Ca3Mg3FeP4 in P63mc by DFT (PBE) -> a 8.726 angstrom, c 6.826 angstrom